GGA-PBEsol predicts that a (001) film of NiAu2Zn2 (about 11 Å thick (on the ordered crystal's own axes), with Mg for the outermost Zn) has an electron work function of 3.48 eV.
r²SCAN predicts that Cu_Zn⁰ (site 3 of 3) in MgLa₂Cu₃Zn₄ (P-4m2, #115) (30-atom cell) (remark: doubtful: the cells may differ in a second way, such as a distortion that only some of them made, so their differences needn't come from the stated change) has a mean outward NN displacement Δr around the defect of -0.027 Å and a displacement d_max of the most displaced host atom of 0.262 Å.
GGA-PBEsol predicts that barium nickelate (P6₃mc, #186) has a formation energy from the elements of -1.78 eV per atom.
r2SCAN+D3(BJ) predicts that Na_Ta (site 2 of 2) in 4Hb-tantalum disulfide (1 in 12) has a lattice constant a of 3.385 Å, a cell parameter along the c axis of 23.46 Å, an average distance from the impurity site to the 6 nearest atoms of 2.674 Å and a per-atom volume change ΔV/V_0 of 1.333 %.
rVV10 predicts that Cl_O (next to 2 Bi) in BaBi₄O₆Br₂ (I4/mmm, #139) (1 in 12) (remark: doubtful) has a density of states within about 0.4 eV of the Fermi energy of 0.093 states/eV per atom.
r²SCAN predicts that the (11-20) facet of KTlO₂ (R-3m, #166) (5.2 Å film) has a specific surface energy of 0.65 J m⁻².
r²SCAN predicts that TiWAlC (P-6m2, #187) has a lattice constant a of 3.009 Å and a cell parameter along the c axis of 13.64 Å.
vdW-DF3-opt2 predicts that the (110) surface of W2Mo13 (P-1) (8.4 Å film) has a calculated VBM–CBM gap of 0.00 eV.
PET-MAD-S 1.6 (machine-learned potential) gives CsCuSe (Cmcm, #63) (remark: without LO-TO splitting) a highest Γ-point phonon frequency of 327 cm-1.
r²SCAN gives In_Ag⁰ (site 1 of 2) in Ag₂In (Pnma, #62) (24-atom cell, Ag-rich) an E_f of 0.57 eV.
GGA-PBEsol gives a neutral Mn vacancy in MnCo2Sn (P4/mmm) (32-atom cell, from the pure elements) an E_f of 2.22 eV.
HSEsol predicts that the (100) facet of NbCoP (Pnma, #62) (6.1 Å film) (remark: doubtful) has an electron work function of 4.71 eV.
GGA-PBEsol predicts that Pt₇Cu₄ (P-1, #2) has a bulk elastic modulus of 242 GPa.
HSE predicts that Ba₂VS₄ (I4/mmm, #139) has a magnetic moment of 0.14 μ_B/atom.
r²SCAN predicts that WMnFeAl (F-43m, #216) has a lattice constant a of 5.817 Å.
SevenNet-l3i5 (machine-learned potential) predicts that the (100) surface of LaRh2P2 (P4/nmm) (8.3 Å film) has a specific surface energy of 0.95 J m⁻².
HSE gives MgZn₂SSe₂ (Cm, #8) a G_VRH of 25.43 GPa, a Young's modulus E in the Hill approximation of 66.95 GPa, a Poisson's ratio (Hill) of 0.317, a v_L (polycrystal) of 4.779 km/s, a transverse sound velocity v_t of the polycrystalline aggregate of 2.476 km/s and a Debye temperature (elastic) of 290.1 K.
r²SCAN predicts that Ag substituting for Cd in CdZnO2 (Pna21) (1 in 8) has a lattice constant a of 5.799 Å, a lattice parameter b of 7.000 Å, a cell parameter along the c axis of 5.433 Å, an average distance from the impurity site to the 4 nearest atoms of 2.243 Å and a per-atom volume change ΔV/V_0 of -0.443 %.
HSE06+D3(BJ) gives VPtS₂Se₂ (C2/m, #12) a calculated VBM–CBM gap of 0.00 eV.
r2SCAN+rVV10 predicts that Zr_Ti in LaTi₂Zn₉ (R-3m, #166) (25% Zr) has a density of states within about 0.4 eV of the Fermi energy of 0.400 states/eV per atom, a spin polarisation of the electronic states near the Fermi level of -11.44 %, a total spin magnetic moment of the cell of 5.894 Bohr magnetons and a max. atomic spin moment m_s of 1.447 Bohr magnetons.
GGA-PBEsol gives the (110) surface of Ti5CrRh4 (P4/mmm) (8.4 Å film) a density of states within about 0.2 eV of the Fermi energy of 1.031 states/eV per atom, a spin polarisation of the electronic states near the Fermi level of -9.59 % and a max. atomic spin moment m_s of 2.024 Bohr magnetons.
HSE gives Se_Bi (12-fold site) in Ba₅Bi₂O₂ (P4/mmm, #123) (1 in 8) (remark: doubtful) a total spin magnetic moment of the cell of 1 Bohr magnetons.
HSE gives the (100) facet of Zn₂NBr (Pna2₁, #33) (6.2 Å film) (remark: doubtful: it includes the strain energy of another functional's geometry) a specific surface energy of 0.49 J m⁻².
TASK predicts that the (100) facet of MgAg₂SiTe₄ (I-42m, #121) (12.6 Å film) has a calculated direct band gap of 1.323 eV.
GGA-PBEsol predicts that the (110) facet of ordered PbS₀.₅Se₀.₅ (I4₁/amd, #141) (4.2 Å film) has a VBM depth below vacuum of 4.83 eV.
GGA-PBEsol predicts that the (110) facet of L10 CoNi (8.6 Å film) has a mean nearest-neighbor separation of 2.393 Å, an extent of the slab's atomic coordinates along the surface normal of 6.800 Å and a minimum interatomic distance of 2.375 Å.
HSE predicts that ordered Hg₀.₂Zn₀.₈Te (I-4m2, #119) has a formation energy from the elements of -0.54 eV per atom.
HSE12s gives TiTa₅Pt₂ (P-4m2, #115) a volume per atom of 16.9 A^3/atom.
r²SCAN gives Hf₅Ga₂N₃ (R-3m, #166) a density of states within about 0.4 eV of the Fermi energy of 0.311 states/eV per atom.
OFR2 predicts that Sc₃P₂Bi (P6₃/mmc, #194) has a density of states within about 0.4 eV of the Fermi energy of 0.377 states/eV per atom.
r²SCAN gives the (11-20) facet of BaFeO₆I (P312, #149) (5.2 Å film) (remark: not the ground state) a VBM depth below vacuum of 6.08 eV.
GGA-PBEsol predicts that the (010) facet of TiV₂Mn (Immm, #71) (12.4 Å film) has a density of states within about 0.2 eV of the Fermi energy of 1.135 states/eV per atom.